We ran rev-vdW-DF2//r2SCAN+rVV10 on the reaction Cl(g) → Cl(surface) on Cl-covered Pd(100) at a coverage of 6.6 Cl atoms/nm², starting from the clean surface (1.21 nm² slab cell) (remark: r2SCAN+rVV10 missed its lab check; its electronic state is in doubt; r2SCAN+rVV10's magnetism here may be an artefact) and found that its mean differential reaction energy over the range from zero to this coverage is -3.17 eV.